Calculated properties

Calculations on NbNiSn (F-43m, cubic) with LDA (remark: without LO-TO splitting) yield a highest zone-center phonon frequency of 228 cm⁻¹.